Relaxed structures from a DFT study of the etch step (*N)2(*NH)SiF + HF(g) + HF(g) → (*N)(*NH)SiF2 + *NH + HF(g) (HF breaking the Si-N back bond (to *N), with a second HF as the proton's relay) on amorphous Si3N4 with 4.3 NH2 and 4.3 NH per nm²

They can include metastable forms, forms that only their symmetry keeps from distorting, and reference structures, such as a clean host or a free molecule. Many lattices were held, and may come from another functional. Learned potentials proposed many of the starting structures, and made any amorphous part.

A slab (1 F, 26 H, 45 N and 31 Si atoms), relaxed in r2SCAN+rVV10 with the first 39 atoms held:
103
Lattice="10.7284 0 0 0.5929 10.8538 0 0 0 25" pbc="T T F"
H 2.188 4.547 6
H 5.754 2.33 6.18
H 10.494 4.261 6.169
H 3.997 7.335 6.398
H 6.981 8.052 6.418
H 3.483 2.948 6.589
H 6.258 10.457 6.727
H 5.228 4.859 6.786
Si 1.007 4.577 6.898
H 1.956 8.568 7.009
H 10.335 1.802 7.179
N 3.734 6.919 7.282
Si 5.192 1.868 7.478
N 3.711 2.662 7.536
N 8.811 6.255 7.483
H 2.967 10.382 7.474
N 5.474 0.144 7.553
H 8.732 0.884 7.606
H 11.187 8.916 7.608
N 0.959 6.191 7.706
Si 7.428 7.49 7.714
N 8.138 0.096 7.828
Si 4.791 5.75 7.882
Si 2.231 7.385 7.867
N 10.335 8.554 8.019
N 1.193 3.546 8.275
Si 10.277 6.88 8.401
N 3.258 10.443 8.433
Si 10.619 2.415 8.501
N 6.178 6.616 8.522
Si 6.697 0.455 8.707
N 6.376 2.136 8.839
Si 2.889 3.427 8.774
Si 9.291 9.658 8.783
Si 8.696 4.95 8.914
N 7.897 8.588 8.904
N 9.094 3.269 8.985
N 3.942 4.813 9.137
N 2.371 7.853 9.543
Si 2.26 0.795 9.619
N 0.539 1.143 9.569
Si 3.483 9.26 9.628
Si 7.495 3.032 9.822
N 9.804 5.954 9.783
N 7.271 4.74 9.887
N 3.082 2.264 9.997
N 4.978 8.626 10
Si 6.637 8.917 10.039
Si 6.427 6.202 10.217
N 7.102 10.532 10.345
N 9.644 10.52 10.314
Si 3.924 5.093 10.825
N 3.418 10.554 10.807
Si 10.516 0.279 10.905
Si 1.961 7.069 11.097
N 7.034 7.593 11.1
N 2.303 5.348 11.281
N 5.014 6.282 11.25
N 7.76 2.444 11.435
Si 10.039 5.744 11.449
Si 8.429 10.325 11.512
Si 3.638 2.45 11.627
N 4.638 3.792 11.637
Si 4.699 7.945 11.615
N 0.96 9.697 11.623
N 11.102 7.068 11.719
N 10.531 4.106 11.818
N 3.031 7.989 12.148
N 4.73 1.259 12.207
N 10.451 1.366 12.277
Si 9.408 2.791 12.29
Si 4.36 10.699 12.264
Si 6.433 1.723 12.449
Si 1.451 4.266 12.394
Si 10.639 8.571 12.416
N 8.96 8.861 12.375
H 4.979 4.079 12.548
N 8.721 6.017 12.498
Si 7.924 7.501 12.542
N 2.209 2.691 12.573
N 5.256 9.278 12.59
Si 2.133 9.364 12.85
N 7.365 0.379 12.896
Si 1.248 1.403 13.228
H 8.605 5.303 13.219
N 2.93 10.836 13.32
H 5.752 9.111 13.461
F 6.255 2.717 13.71
H 7.819 10.664 13.719
N 8.931 3.314 13.858
N 1.48 5.052 13.93
N 0.858 8.775 13.876
H 2.105 5.84 14.027
N 7.044 7.639 14.036
H 8.173 2.863 14.347
H 6.457 6.848 14.28
H 9.721 3.459 14.478
H 0.97 8.028 14.549
N 0.739 1.858 14.814
H 1.493 4.465 14.752
H 7.643 7.836 14.83
H 10.632 1.377 15.128
H 1.458 1.742 15.52
